formula	space group	system	method	remark	substitution energy [eV]
Hf₇C₃	R3̄m	tantalum incorporated on the hafnium sublattice (TaHf) (site 4 of 4), 1 out of 28	PBEsol	-	0.27
LiSn₂BiSe₄	P2/m	hafnium incorporated on the bismuth sublattice (HfBi), 1 out of 4	r²SCAN+SOC	doubtful: it includes the strain energy of another functional's geometry	-2.74
La₉InAl₂	P4/mmm	yttrium incorporated on the lanthanum sublattice (YLa) (site 3 of 4), 1 out of 18	PBEsol	-	0.09
La₃Ru₂Sn₇	P2/m	gallium incorporated on the tin sublattice (GaSn) (site 2 of 4), 1 out of 14	HSE06	-	0.17
Ag4SiSe4	Cm	Co substituting for Ag (site 2 of 3), 1 in 16	HSE06	doubtful: it includes the strain energy of another functional's geometry	0.39
Ni2In-type MnCoGe	-	vanadium incorporated on the manganese sublattice, 1 out of 12	PBEsol	doubtful	-0.35
In₄Al₃PAs₆	R3m	mercury incorporated on the indium sublattice (HgIn) (site 1 of 4), 1 out of 12	LDA	doubtful: it includes the strain energy of another functional's geometry	1.11
ordered Ga₀.₅Al₀.₅As₀.₂₅Sb₀.₇₅	P4̄m2	indium incorporated on the gallium sublattice (InGa), 1 out of 8	r2SCAN	-	0.04
Ca5GaGe2	I4/mcm	In substituting for Ge, 1 in 8	r2SCAN	-	0.92
CdSnAsSb	R3m	Li substituting for Cd, 1 in 7	LDA	doubtful: it includes the strain energy of another functional's geometry	-0.35
ZrPd₆Bi	P4/mmm	lead incorporated on the bismuth sublattice (PbBi), 1 out of 4	vdW-DF2	doubtful: it includes the strain energy of another functional's geometry	-0.44
ordered InAs₀.₇₅Sb₀.₂₅	P1	selenium incorporated on the antimony sublattice (SeSb), 1 out of 4	LDA	doubtful: it includes the strain energy of another functional's geometry	-0.41
In₆AlN₇	R3m	gallium incorporated on the aluminum sublattice (GaAl), 1 out of 4	PBEsol	doubtful: it includes the strain energy of another functional's geometry	1.43
ordered PbSe₀.₇₅Te₀.₂₅	Imm2	antimony incorporated on the lead sublattice (SbPb) (site 2 of 3), 1 out of 16	HSE06	doubtful: it includes the strain energy of another functional's geometry	1.61
Cu₃VS₃Se	R3m	bromine incorporated on the sulfur sublattice (Br_S), 1 out of 12	r²SCAN+rVV10	doubtful: it includes the strain energy of another functional's geometry	0.89
Al₄Zr₂C₅	C2/m	scandium incorporated on the zirconium sublattice (ScZr), 1 out of 6	PBEsol	doubtful: it relaxed to a cell whose proportions differ from the given one's by over 8%	0.71